DFT results

| Crystal | Space group | Theory | Result | observed |
|---|---|---|---|---|
| FeNi12Si3 | P4/mmm | r2SCAN | volume 10.5 Å³/atom | - |
| MnRh5Ga4 | P4/mmm | r2SCAN | permittivity at 633 nm (ε1) 4.8; permittivity at 633 nm (ε2) 19 | - |
| La2YSe3 | P-3m1 | r2SCAN+rVV10 | mean Bader charge (La) 1.49 e; mean Bader charge (Y) 1.75 e; mean Bader charge (Se) -1.58 e | - |
| Pd5CuAs | P4/mmm | r2SCAN | calculated band gap 0.00 eV | - |
| Cs3InBi2 | Ibam | r2SCAN+rVV10 | electron mass (along a) 0.14 m_e; electron mass (along c) 0.14 m_e; electron mass (along b) 0.18 m_e | - |
| Ac2MgMnO6 | Fm-3m | r2SCAN+U | electron density of states mass 1.3 m_e; effective density of conduction states at 300 K 3.6e+19 per cm³; distance to the next conduction band of its spin 0.41 eV; hole mass 3.2 m_e; hole density of states mass 8.5 m_e; effective density of valence states at 300 K 6.3e+20 per cm³ | - |
| AlSbI6 | C2/m | r2SCAN+rVV10 | energy above hull 5 meV/atom; cohesive energy 2.45 eV/atom; density 4.48 g/cm³; formation energy with spin-orbit coupling -0.531 eV/atom | AlSbI6 (monoclinic): density = 4.39 g/cm³ (calculated from X-ray cell) |
| Co5Ga3 | Cmmm | r2SCAN | interband ε2 (0.5 eV) 42; interband ε2 (0.75 eV) 28; interband ε2 (1 eV) 37; interband ε2 (1.25 eV) 33; interband ε2 (1.5 eV) 22; interband ε2 (2 eV) 13 | - |
| NaGdMo2O8 | I-4 | r2SCAN shifted to the HSE06 gap | onset of direct absorption at 1 per μm 4.86 eV; calculated onset above band gap 0.17 eV; onset of direct absorption at 10 per μm 5.21 eV; direct absorption at 589 nm 0.00 per μm; efficiency of an ideal solar cell 0.5 μm thick by direct absorption 0.0 % | - |
| Rb2C3O3N3H | Cmcm | r2SCAN shifted to the HSE06 gap | onset of direct absorption at 1 per μm 6.03 eV; calculated onset above band gap 0.02 eV; onset of direct absorption at 10 per μm 6.05 eV; direct absorption at 589 nm 0.00 per μm; efficiency of an ideal solar cell 0.5 μm thick by direct absorption 0.0 % | - |
| Ca3Mg2Au4 | C2/m | r2SCAN | width of hyperbolic range 0.00 eV; mean interband ε2 from 800 to 2500 nm 35 | - |
| La4SnPSe2 | P2/m | r2SCAN+rVV10 | permittivity at 633 nm (ε1) 5.3; permittivity at 633 nm (ε2) 6.8 | - |
| KSb(CO3)2 | C2/c | r2SCAN | nearest neighbours (C–O) 1.23 Å; nearest neighbours (Sb–O) 2.13 Å; nearest neighbours (K–O) 2.76 Å | - |
| UBC | Cmcm | r2SCAN | states at the Fermi level 0.73 per eV per atom | - |
| C14H19NO3 | P21 | r2SCAN+rVV10 | nearest neighbours (H–O) 0.98 Å; nearest neighbours (C–H) 1.08 Å; nearest neighbours (C–O) 1.24 Å; nearest neighbours (C–N) 1.34 Å; nearest neighbours (C–C) 1.39 Å | - |
| K2Cu2UTe4 | C2/m | r2SCAN+rVV10 | calculated band gap 0.00 eV | - |
| Sr2ZnSn3 | Pmm2 | r2SCAN | volume 30.4 Å³/atom | - |
| CsRbSiTeSe2 | C2/m | r2SCAN+rVV10 | band centre from the valence band top (filled shells, Te 5s) -9.79 eV; electrons per atom (filled shells, Te 5p) 4.8; band centre from the valence band top (filled shells, Te 5p) -1.00 eV; electrons per atom (filled shells, Se 4p) 4.8; band centre from the valence band top (filled shells, Se 4p) -2.10 eV | - |
| TlPb2CeBr8 | P2/m | r2SCAN+U | nearest neighbours (Ce–Br) 2.92 Å; nearest neighbours (Pb–Br) 2.96 Å; nearest neighbours (Tl–Br) 3.25 Å | - |
| Ni4Rh3Zn | I4/mmm | r2SCAN | permittivity at 633 nm (ε1) -18; permittivity at 633 nm (ε2) 26 | - |
| Sr2Ca6Mn7TiO24 | P1 | r2SCAN+U shifted to the HSE06 gap | refractive index at 589 nm (nearly perpendicular to the ac plane) 2.91; refractive index at 589 nm (at 12° from a) 3.13; refractive index at 589 nm (at 13° from c) 3.15 | - |
| LaNiZn4 | P-6m2 | r2SCAN | absorption of a small sphere in water (400 to 700 nm) 17 μm²/μm³; absorption of a small sphere in water (700 to 1350 nm) 6.1 μm²/μm³ | - |
| MgCdZn2S4 | I-42m | r2SCAN + spin-orbit coupling | valence split off energy 0.059 eV; valence spin splitting 0.00 meV; conduction spin splitting 0.00 meV | - |
| Ga6Al7 | C2/m | r2SCAN | density 4.42 g/cm³ | - |
| Ag2AsPS4 | P1 | r2SCAN+rVV10 shifted to the HSE06 gap | refractive index at long wavelengths 2.61; electronic permittivity 6.82; refractive index at 589 nm 2.83; birefringence at long wavelengths 0.258; birefringence at 589 nm 0.343; Abbe number 8.5 | - |
| C15H11F3N2O2Pd | Cc | r2SCAN+rVV10 shifted to the HSE06 gap | onset of direct absorption at 1 per μm 3.66 eV; calculated onset above band gap 0.39 eV; onset of direct absorption at 10 per μm 3.75 eV; direct absorption at 589 nm 0.00 per μm; efficiency of an ideal solar cell 0.5 μm thick by direct absorption 0.6 % | - |
| KTl2TiCl6 | P-1 | r2SCAN+U+rVV10 | effective density of valence states at 300 K 2.1e+20 per cm³; distance to the next valence band of its spin 1.44 eV; distance to the valence top of the other spin 1.44 eV | - |
| Zr4PS5 | C2/m | r2SCAN | bulk modulus 76 GPa | - |
| Y3RuAl3Sn2 | P-62m | r2SCAN | states at the Fermi level 0.29 per eV per atom | - |
| Na2Fe(SO4)F3 | P21/m | r2SCAN+U | shear modulus 24.2 GPa; Young's modulus 59.0 GPa; Poisson ratio 0.22; density 3.12 g/cm³; hydrostatic bulk modulus 31.2 GPa; universal anisotropy index 1.4 | - |
| Mg5Ag12Al2 | C2/m | r2SCAN | mean Bader charge (Mg) 1.55 e; mean Bader charge (Ag) -0.80 e; mean Bader charge (Al) 0.95 e | - |
| C4H10I3NOPb | P212121 | r2SCAN+rVV10 | electron mass (along b) 0.41 m_e; electron mass (along a) 2.9 m_e; electron mass (along c) 21 m_e | - |